r²SCAN gives a neutral nitrogen-site vacancy (VN) in Ba₃FeN₃ (space group P6₃/m, #176) (in the nitrogen-rich limit) an unrelaxed defect formation energy of 2.66 eV and a variation of the total magnetic moment of 1 μ_B.
r²SCAN predicts that a neutral In vacancy in GdInO3 (space group P63cm) (In-rich) has an unrelaxed defect formation energy of 9.54 eV and a variation of the total magnetic moment of -1 μ_B.